Simulation summary

* Wulff-shaped particle of tetragonal (P42/nmc) Hf0.5Zr0.5O2, bare, from bulk and surface energies alone: LDA on r2SCAN+rVV10 geometries (remark: the same calculation in r2SCAN+rVV10 missed its lab check; rough under about 2 nm) equivalent sphere diameter below which it is more stable than the monoclinic (P21/c) phase (at that phase's density) 0.62 nm